{"formula": "ZnCdMgO3", "sg": "P3m1, No. 156", "case": "(11-20) facet, 4.7 Å film", "xc": "SevenNet-l3i5 (machine-learned potential)", "E_surf [J/m^2]": 1.20}
{"formula": "rhombohedral bismuth triselenide", "sg": "R-3m, No. 166", "case": "two-dimensional crystal, 3 layers", "xc": "DFT-PBE", "electron affinity (EA) [eV]": 5.11}
{"formula": "Lu2TaNbO8", "sg": "P2", "xc": "HSE06@PBE", "theoretical band-gap energy [eV]": 5.64}
{"formula": "CdGdCsTe3", "sg": "Cmcm, No. 63", "case": "neutral Te_i defect, 36-atom cell", "xc": "DFT-HSE06", "remark": "doubtful", "theoretical max. energy gap near E_F [eV]": 2.105, "theoretical E_LUMO − E_HOMO [eV]": 2.105, "net μ_spin per cell [μ_B]": 42}